titanium nitride (TiN), film, in (110) orientation,, about 8 Å thick, with Zr for the outermost Ti by PBE+rVV10L => electron work function 3.4 eV